Simulation summary

According to r2SCAN meta-GGA, Ba-doped polar orthorhombic Hf0.5Zr0.5O2 (Pca2₁) with Ba on 3.12% of cation sites and charge-compensating vacancies on 1.56% of O sites (ε = -2% (biaxial), (111) film, Zr16Hf15BaO63 SQS supercell, uniform P reversal, oxygen moving across the cation planes via a Pbcm structure) (remark: the same calculation in r2SCAN+rVV10 missed its lab check; real films switch at far lower fields) has an intrinsic E_c from the steepest slope of the path (forward) of 16.5 MV/cm and a theoretical intrinsic coercivity from the steepest slope of the polarization-reversal path, backward of 18.7 MV/cm.
At the r2SCAN+rVV10 level, Ca-doped polar orthorhombic Hf0.25Zr0.75O2 (Pca2₁) with Ca on 3.12% of cation sites and charge-compensating vacancies on 1.56% of O sites (zero stress, single Zr24Hf7CaO63 SQS cell, homogeneous polarization switching with polar and spacer layers interchanged) (remark: this method missed its lab check; real films switch at far lower fields) shows an intrinsic E_c from the steepest slope of the path (forward) of 8.9 MV/cm and a theoretical intrinsic coercivity from the steepest slope of the polarization-reversal path, backward of 8.9 MV/cm.
At the DFT (PBEsol) level, polar orthorhombic (Pca21) HfO2 with Mg on 3.12% of the cation sites and Nb on 6.25% of the cation sites (stress-free, one quasi-random Hf29Nb2MgO64 cell, uniform polarization reversal with the polar and spacer layers swapping roles) (remark: the same calculation in r2SCAN+rVV10 missed its lab check; another path to the same state is lower; real films switch at far lower fields) shows an intrinsic E_c from the steepest slope of the path (forward) of 14.4 MV/cm and a theoretical intrinsic coercivity from the steepest slope of the polarization-reversal path, backward of 14.4 MV/cm.
According to DFT-LDA, Sn-doped polar orthorhombic ZrO2 (Pca2₁) with Sn on 6.25% of cation sites ((111) layer under equibiaxial strain of 0%, one Zr30Sn2O64 special quasi-random cell, domain-wall-free polarization reversal through the tetragonal phase) (remark: the same calculation in r2SCAN+rVV10 missed its lab check; real films switch at far lower fields) has an intrinsic E_c from the steepest slope of the path (forward) of 10.7 MV/cm and a theoretical intrinsic coercivity from the steepest slope of the polarization-reversal path, backward of 10.1 MV/cm.